DFT results

HSE06+D3(BJ) gives a nanosheet of nickel selenide (R-3m) (layer count 4) a DOS near EF (about ±0.2 eV) of 0.539 states/eV per atom.
r2SCAN predicts that the (11-20) surface of Mo2C (R-3m) (8.9 Å film) has a DOS near EF (about ±0.2 eV) of 0.753 states/eV per atom.
LDA predicts that Ag2BaInSe4 (I-42m) has a DOS near EF (about ±0.2 eV) of 0.338 states/eV per atom.
optPBE-vdW predicts that a thin film exposing the (10-10) face of Al3Ir2PdZr3 (thickness ≈ 12 Å, indices referred to the ordered cell, Hf substituted for the outermost Zr) has a DOS near EF (about ±0.2 eV) of 0.657 states/eV per atom.
SG4 predicts that As6CoPd (110) (C2/m) (thickness t = 8.9 Å) has a DOS near EF (about ±0.2 eV) of 0.342 states/eV per atom.
MS-PBEl gives Co2IrPt (P4/nmm) a DOS near EF (about ±0.2 eV) of 1.103 states/eV per atom, a DOS spin polarization near EF of -2.91 % and a largest single-site spin moment (m_max) of 1.924 Bohr magnetons.
r2SCAN gives Au3Pd3Sc (10-11) (R-3) (thickness t = 11.8 Å) a DOS near EF (about ±0.2 eV) of 0.407 states/eV per atom.
HISS gives Al4CuMo (101) (P4/mmm) (thickness t = 16.9 Å) a DOS near EF (about ±0.2 eV) of 0.432 states/eV per atom.
vdW-DF2 predicts that the (110) surface of Hf5NbRh4 (P4/mmm) (4.7 Å film) has a DOS near EF (about ±0.2 eV) of 0.893 states/eV per atom.
r2SCAN+SOC predicts that GePdPt (10-10) (P63mc) (thickness t = 7.1 Å) has a DOS near EF (about ±0.2 eV) of 0.496 states/eV per atom.
WC gives Cu2NbZr3 (P4/mmm) a DOS near EF (about ±0.2 eV) of 1.228 states/eV per atom.
HSE12s gives BaSn2Zn (001) (Cmcm) (thickness t = 9.5 Å) a DOS near EF (about ±0.2 eV) of 0.401 states/eV per atom.
HSE06 predicts that TiW2 (I4/mmm) has a DOS near EF (about ±0.2 eV) of 0.816 states/eV per atom and a mean Fermi speed of 4.918 10⁵ m/s.
BEEF-vdW predicts that Mo2Nb3W (Cm) has a DOS near EF (about ±0.2 eV) of 0.609 states/eV per atom.
PBEsol gives HfNi2Si2 (I4/mmm) a DOS near EF (about ±0.2 eV) of 0.521 states/eV per atom.
HSE06+D3(BJ) gives a nanosheet of AgCuS6 (C2/m) (1L) a DOS near EF (about ±0.2 eV) of 0.281 states/eV per atom.